DFT results

| Formula | Space group | Functional | Average distance from the V site to its 10 nearest neighbors [angstrom] |
|---|---|---|---|
| monoclinic ZrV3Si8 | Cm | DFT (PBEsol) | 2.600 |
| monoclinic VWSi4 | C2/m | DFT (PBE) | 2.583 |
| monoclinic WVGeSi3 | Cm | r2SCAN meta-GGA | 2.604 |